Computed values

With HSE06 on r²SCAN geometries, we obtain for an In atom (with a share of the trapped electrons; neighbours O at 2.13, 2.13, 2.15 and 2.34 Å; nearest metal In at 2.92 Å; 5.3 Å from the defect) at interstitial H (charge -1; as a hydroxyl; nearest metals Zn at 2.4 Å, Ga at 2.6 Å, In at 2.6 Å, In at 2.9 Å and Zn at 3.2 Å) in InGaZnO₄ with an amorphous structure (remark: such values missed their lab check, which had only other elements; a learned potential made the glass; it may ionize in a larger cell; metals trap two of the electrons, and in HSE06 such forms are almost never as stable as charge +1; includes a lasting rearrangement of the glass) an indium-115 quadrupolar coupling C_Q of -149 MHz and a η_Q of 0.42.